HSE06 gives Li on Al's site next to Ti on Al's site in wurtzite AlN (P63mc) (charge 0, spin 1/2, about Cs symmetry, nucleus: Li with 4 N at 1.94 to 2.34 Å, part of the defect, 2.34 Å from the atom with the most spin) a smallest-magnitude principal component of the ⁷Li HFC tensor of -1.72 MHz, an intermediate-magnitude principal component of the ⁷Li HFC tensor of -9.95 MHz and a largest-magnitude principal value of the ⁷Li hyperfine tensor of -10.3 MHz.

HISS predicts that the aluminum–vacancy complex (Al_Ga–Va_O) in monoclinic gallium oxide (6 O around the Ga site (mean 2.00 Å) and 3 Ga around the O site (mean 1.87 Å), M = 1 μ_B for charge +1, 0 μ_B for charge 0, charge +1 in its metastable form) (remark: one charge is never the lowest (negative U); the pair isn't bound at some charges; from an extrapolated curve; such barriers missed their lab check, and real ones can be far lower) has an electron capture barrier Eb (classical, CCD, initial charge state q = +1) of 0.20 eV.

PBEsol predicts that the band of the C-C stretch of CH3 bonded to C (mixed with the rock of CH3 bonded to C; the higher in wavenumber of 2 such; 2 modes per cell) at the reacting site after the step N-H* + Hf(NEtMe)4 → N-Hf(NEtMe)3* + HNEtMe on β-Si3N4(0001) with 6.0 NH2 and 6.0 NH per nm² (1.5 nm² cell) (remark: the product may have lower forms) has an average length of the stretching bonds of 1.528 Å.

HSE06 on r²SCAN+rVV10 geometries predicts that GaN:Mg,Ti (8.33 and 8.33 cat%, respectively), layered hexagonal structure with the layers fixed flat (wz (0001) in-plane lattice, ε∥ = +2%, 1 SQS, Ga40Mg4Ti4N48) (remark: not checked against measurements) has an energy referenced to the wurtzite film of 365.0 meV per formula unit.

ωB97M-V//ωB97X-D3(BJ) gives the gas-phase ligand exchange PtH2(CH3)Cp + AlH3 → PtH3Cp + AlH2(CH3) an Eckart tunneling correction factor for the highest transition state at 100 °C of 1.1, an Eckart tunneling correction factor for the highest transition state at 200 °C of 1.1, an Eckart tunneling correction factor for the highest transition state at 300 °C of 1 and an Eckart tunneling correction factor for the highest transition state at 400 °C of 1.

rev-vdW-DF2 predicts that the band of the O-H stretch of hydrogen-bonded OH bonded to Si (one mode per cell) at the reacting site before the step O-MoCl4* + SiH4 → O-MoHCl3* + SiH3Cl (earlier: MoCl5 binds at O-H and loses Cl as HCl) on α-cristobalite SiO2(101) with 4.9 single silanols per nm² (1.6 nm² cell) has an average length of the stretching bonds of 0.981 Å.

HSE06 ΔSCF on r²SCAN geometries gives a hydroxyl's O at interstitial H (charge +1) in amorphous In-Ga-Zn oxide (In:Ga:Zn = 4:2:3) (remark: a learned potential made the glass; without the cell's charged background, about 0.2 eV higher per unit of positive charge; some sites aren't minima in HSE06; some sites include a lasting rearrangement of the glass) an average O 1s binding energy shift of 24 sites with respect to the O average in the defect-free film of 1.41 eV, a minimum ΔEB(O 1s) over 24 sites, referenced to the mean for O in the defect-free film of 0.62 eV, a ΔBE(O 1s) relative to the O mean in the defect-free film (max of 24 sites) of 1.98 eV and a mean O 1s binding energy of the 4 sites bound to 3 In minus that of all O atoms in the defect-free film of 1.61 eV.

r²SCAN on r²SCAN+rVV10 geometries predicts that 2H-WS2 (P63/mmc) with Fe on 4.17% of the W sites (7.7×10²⁰ cm⁻³) (bulk layered crystal, periodic array of neutral dopants, at the undoped r2SCAN+rVV10 lattice, site symmetry -6m2, no spin-orbit coupling) (remark: not checked against measurements; another form is close in energy, and other methods may prefer it; the valence band edge is ill-defined) has a majority-spin Fe d level centre in the valence band, measured from the valence-band maximum of -0.24 eV, a bottom of the majority-spin Fe d level in the valence band (above the valence band edge) of -0.29 eV, a top of the majority-spin Fe-d-derived valence-band states above the valence band maximum of -0.18 eV, a majority-spin Fe d-level occupancy in the VB of 100 % and a share on Fe of the majority-spin Fe d level in the valence band of 30 %.